cubic Nb3Pd (space group Pm-3n)
functional: linear response in PBEsol
electron-phonon coupling λ: 1.70

tetragonal LiTiO2 (space group I4_1/amd)
functional: r²SCAN
formation energy: -2.87 eV/atom

tetragonal V2PdZn (space group P4/mmm)
functional: PBEsol
volume: 13.3 Å³/atom

orthorhombic AgAuRu2Se5 (space group Pca2_1), without spin polarization
functional: r2SCAN+rVV10
density: 8.95 g/cm³
cohesive energy: 4.10 eV/atom
states at Fermi level: 0.157 per eV per atom

orthorhombic MgB2C2 (space group Pnnm)
functional: r²SCAN
density: 3.12 g/cm³
cohesive energy: 5.46 eV/atom

LuTiO3 (space group Cc)
functional: r2SCAN+U
remark: the magnetic order is undecided
net magnetic moment: 0.07 μB/atom

SrMg2O3 (space group Pmmn)
functional: r2SCAN+rVV10
formation energy: -2.96 eV/atom

monoclinic K3Mn5Al2Ge2O18 (space group C2/m)
functional: r2SCAN+rVV10
formation energy: -2.29 eV/atom